{"compound": "ordered W₀.₂₅Mo₀.₇₅Se₂", "space_group": "P-6m2", "method": "r2SCAN+rVV10 and r2SCAN", "elastic constant (C11) [GPa]": 190, "elastic constant (C12) [GPa]": 45.1, "elastic constant (C13) [GPa]": 11.3, "elastic constant (C33) [GPa]": 48.0, "elastic constant (C44) [GPa]": 15.8}
{"compound": "Cu1 P1 Pt1 S2", "space_group": "Cmc2₁", "method": "r2SCAN", "elastic constant (C11) [GPa]": 209, "elastic constant (C12) [GPa]": 110, "elastic constant (C13) [GPa]": 65.7, "elastic constant (C22) [GPa]": 201, "elastic constant (C23) [GPa]": 67.7, "elastic constant (C33) [GPa]": 274}